Crystal  Space group  Functional  Elastic constant C33 [GPa]  Elastic constant C44 [GPa]  Poisson's ratio (Hill average)  Longitudinal speed of sound in a polycrystal [km/s]  Transverse speed of sound in a polycrystal [km/s]  Elastic Debye temperature [K]
HgGa4As4S  R3m  DFT-PBEsol  139.8  32.74  0.267  4.476  2.524  293.4
CsCdSbCl$_{6}$  P312  DFT-PBEsol  14.24  5.72  0.355  2.565  1.216  124.9
Hf2Nb3Pt  R-3m  DFT-HSE06  307.3  72.04  0.319  4.736  2.441  305.2
Au$_{5}$In  P$\bar{6}$2m  DFT-PBEsol  194.2  24.11  0.431  3.247  1.129  147.0